rev-vdW-DF2//r2SCAN+rVV10 gives the reaction O-H* + HfCp(NMe2)3 → O-Hf(NMe2)3* + CpH (HfCp(NMe2)3 = (cyclopentadienyl)tris(dimethylamido)hafnium) on hydroxylated monoclinic HfO2(-111), with 2.3 terminal OH and 2.3 bridging OH per nm² (1.31 nm² cell) (remark: not checked against measurements; the gaseous product is hardly bound there) a ΔE_rxn (separated reactants → adsorbed products) of -1.07 eV.